Calculated properties

monoclinic ordered Sr$_{0.25}$Ca$_{0.75}$ZnO$_2$ (Pm) by vdW-DF-cx (remark: doubtful: it includes the strain energy of another functional's geometry) => enthalpy of mixing ΔH$_{mix}$ from the Pnma end members SrZnO$_2$ and CaZnO$_2$ 11.76 meV per atom
monoclinic AgBr$_2$Cl$_6$Cu$_3$ (Cm) by rev-vdW-DF2 => E$_f$ -0.6 eV atom⁻¹